DFT results

La<sub>2</sub>MgCo<sub>4</sub> (space group #65); r²SCAN; formation energy per atom: 0.16 eV atom⁻¹